DFT results

hybrid DFT (HSE06) predicts that orthorhombic SnHg3Se4 (Pmn21, no. 31) has an enthalpy of formation of -0.25 eV atom⁻¹. DFT (r2SCAN) gives orthorhombic CaMgAuIn (Cmc21, no. 36) an atomic volume of 23.4 Å3/atom. PET-OMat-S (machine-learned potential) predicts that Hg incorporated on the In sublattice (14-fold site) in rhombohedral Ca4MgIn3 (R-3m, no. 166) (1 out of 12) has a substitutional energy of -0.07 eV. BEEF-vdW gives trigonal PdNiSn2 (P-3m1, no. 164) a DOS within ~0.2 eV of EF of 0.515 states/eV per atom and a mean Fermi speed of 7.257 10⁵ m/s. DFT-PBEsol gives the (110) surface of Hf2MnIn (P4/mmm) (8.9 Å film) a DOS within ~0.2 eV of EF of 0.885 states/eV per atom. hybrid DFT (HSE06) gives the rhombohedral La2ZnPtO6 (11-20) surface (R-3, no. 148) (5.7-Å-thick slab) a calculated minimum direct band gap of 2.040 eV. hybrid DFT (HSE06) predicts that a neutral Zn-on-Rh antisite in RhAg3Zn4 (P4/mmm) (32-atom cell, from the pure elements) (remark: doubtful: it includes the strain energy of another functional's geometry) has an E_f of 1.35 eV. DFT (r2SCAN) predicts that the tetragonal Zn7Al (100) surface (I4/mmm, no. 139) (5.8-Å-thick slab) has a surface energy per unit area of 1.03 J/m². DFT-PBEsol gives monoclinic FrRbK2Br3Cl (Pm, no. 6) (remark: doubtful) a harmonic mean of the directional hole effective masses of 1.650 m_0. HISS predicts that a (110)-oriented film of TaPt5 (approx. thickness: 14 Å, orientation: {311} (parent cubic basis), substitution: Ni for outermost Pt) has a calculated energy gap of 0.00 eV. hybrid DFT (HSE06) predicts that a neutral N interstitial in orthorhombic HfTi7N8 (Cmmm, no. 65) (supercell size: 32 atoms) has a DOS within ~0.4 eV of EF of 0.299 states/eV per atom. DFT (LDA) gives cubic BaSrCaRuO6 (F-43m, no. 216) (remark: not the ground state; doubtful: the cell and its end members may not have kept one structure) a formation energy referenced to the Fm-3m phases of Ba2CaRuO6 and Sr2CaRuO6 of 3.570 meV per atom. In the lab, Au5Sn (ζ′, hcp, R32) shows a formation enthalpy of -34.8 kJ/mol. DFT-PBEsol predicts that Au5Sn (C2/m) has an enthalpy of formation of -0.05 eV atom⁻¹. TM gives TaTi9Rh6 (Cm) (far pair) a DOS within ~0.4 eV of EF of 0.857 states/eV per atom. hybrid DFT (HSE06) gives monoclinic PbSn3S4 (Pm, no. 6) a calculated largest eigenvalue gap in the neighborhood of the Fermi level of 0.952 eV and a calculated gap between the highest occupied and lowest unoccupied levels of 0.952 eV. DFT (r2SCAN) predicts that C substituting for O (site 1 of 2) in ZnTa2O6 (P42/mnm) (4.17% C) (remark: doubtful: two programs disagree under PBEsol) has a maximum local spin moment of 1.020 μB.